DFT results

VPd<sub>6</sub>Au (Fm-3m) was studied in r²SCAN, where its shear modulus of elasticity equals 56 GPa and its Young's modulus E equals 151 GPa. Co<sub>4</sub>Zn (I4/m) was studied in r²SCAN, where its shear modulus of elasticity equals 79 GPa and its Young's modulus E equals 207 GPa. YSn<sub>2</sub> (Cmcm) was studied in r²SCAN, where its shear modulus of elasticity equals 41 GPa and its Young's modulus E equals 100 GPa. Within r²SCAN, Ba<sub>2</sub>Zn<sub>3</sub>F<sub>10</sub> (C2/m) is found to have a shear modulus of elasticity of 30 GPa and a Young's modulus E of 80 GPa. Cr<sub>3</sub>GaC<sub>2</sub> (P6<sub>3</sub>/mmc) was studied in GGA-PBEsol, where its shear modulus of elasticity equals 112 GPa and its Young's modulus E equals 284 GPa. CuPdS2 (P42/mmc) was studied in r²SCAN, where its shear modulus of elasticity equals 17 GPa and its Young's modulus E equals 48 GPa. Y<sub>4</sub>AlN<sub>3</sub> (P6<sub>3</sub>/mmc) was studied in r²SCAN, where its shear modulus of elasticity equals 83 GPa and its Young's modulus E equals 202 GPa. Within r²SCAN, Bi<sub>12</sub>MnIn<sub>3</sub>O<sub>28</sub> (P1) is found to have a shear modulus of elasticity of 50 GPa and a Young's modulus E of 130 GPa.